{"formula": "Hf2Zn", "sg": "I4/mmm", "case": "Zr substituting for Hf, 1 in 18", "xc": "DFT (PBEsol)", "density of states N(E) averaged over approximately EF ± 0.4 eV [states/eV per atom]": 0.752}
{"formula": "LiCNS(010)", "sg": "Pnma", "case": "5.4 Å film", "xc": "HSE06 hybrid DFT", "mean distance to the closest neighbouring atom [Å]": 1.496, "film thickness (nucleus to nucleus) [Å]": 6.008, "shortest interatomic contact [Å]": 1.172}
{"formula": "MgSnSi2O6(001)", "sg": "C2/c", "case": "5.1 Å film", "xc": "HSE06 hybrid DFT", "specific surface energy [J/m2]": 0.6}
{"formula": "Hf3ZrMo2Si4", "sg": "Amm2", "xc": "r2SCAN meta-GGA", "polycrystalline shear wave velocity [km/s]": 3.548, "θD from the mean sound velocity [K]": 457.7}
{"formula": "barium gold antimonide Ba2AuSb", "sg": "P4/mmm", "xc": "revTPSS", "formation energy from the elements [eV atom⁻¹]": -0.8}
{"formula": "Zr2TiGeO8(100)", "sg": "Cmmm", "case": "9.9 Å film", "xc": "r2SCAN meta-GGA", "ionization potential (IP) [eV]": 7.8}
{"formula": "MnCu3Al6", "sg": "P3m1", "case": "(11-20) surface, 8.2 Å film", "xc": "r2SCAN meta-GGA", "density of states N(E) averaged over approximately EF ± 0.2 eV [states/eV per atom]": 0.345, "highest spin moment of any atom [Bohr magnetons]": 3.761}
{"formula": "Cu2Al2STe3", "sg": "C2", "xc": "HSE06 hybrid DFT", "cell volume per atom [Å³/atom]": 25}